DFT results

formula & symmetry & functional & electronic mean free path at room temperature [nm] \\
\hline
Heusler YCu$_{2}$In & #225 & DFT-r2SCAN & 9.146 \\
Mg$_{5}$Si & #189 & DFT-r2SCAN & 10.05 \\